Computed values

| Compound | Space group | Case | Theory | Potential energy offset for electrons across the fault, cation-face side minus anion-face side [eV] |
|---|---|---|---|---|
| CdTe | #216 | (111) CTB, a rotation twin | LDA on r2SCAN geometries | 0.002 |
| GaP | #186 | I1-type BSF on (0001) | PBEsol on r2SCAN geometries | 0.004 |
| SiC | #186 | single Shockley fault with Zhdanov notation (3,1) on (0001), 4H polytype, Zhdanov numbers counted towards the Si face, under 2% tensile biaxial strain in the plane | LDA on r2SCAN geometries | -0.004 |
| AlN | #186 | I3 (T2) fault on the (0001) plane | LDA on r2SCAN geometries | -0.559 |
| GaAs | F-43m | coherent twin boundary on (111), a rotation twin, under 2% tensile biaxial strain in the plane | HSE06 on r2SCAN geometries | 0.008 |
| InAs | #216 | (111) CTB, a rotation twin, under 2% tensile biaxial strain in the plane | LDA on r2SCAN geometries | 0.017 |
| ZnS | #216 | (111) CTB, a rotation twin, under 2% compressive biaxial strain in the plane | HSE06 on r2SCAN geometries | 0.005 |
| BAs | F-43m | coherent twin boundary on (111), a rotation twin, under 3% compressive strain along the plane's normal, counting the work against that constant stress | PBEsol on r2SCAN geometries | -0.040 |
| InN | P63mc | I2 stacking fault on (0001), under 3% tensile strain along the plane's normal, counting the work against that constant stress | LDA on r2SCAN geometries | -0.121 |
| BeO | #186 | embedded four-layer slab with cubic stacking on (0001), both faces together | LDA on r2SCAN geometries | -0.537 |
| ZnSe | #216 | intrinsic stacking fault (ISF) on (111), under 3% tensile strain along the plane's normal, counting the work against that constant stress | HSE06 on r2SCAN geometries | 0.015 |
| InP | #216 | intrinsic stacking fault (ISF) on (111), under 3% tensile strain along the plane's normal, counting the work against that constant stress | PBEsol on r2SCAN geometries | 0.016 |
| GaSb | #216 | (111) CTB, a rotation twin, under 2% compressive biaxial strain in the plane | LDA on r2SCAN geometries | -0.015 |
| ZnO | P63mc | I1 stacking fault on (0001) | LDA on r2SCAN geometries | -0.072 |
| GaN | #186 | I2 stacking fault on (0001), under 2% tensile biaxial strain in the plane | PBEsol on r2SCAN geometries | -0.238 |
| BN | F-43m | intrinsic stacking fault on (111) | HSE06 on r2SCAN geometries | 0.087 |
| AlAs | #216 | extrinsic stacking fault (ESF) on (111) | LDA on r2SCAN geometries | 0.045 |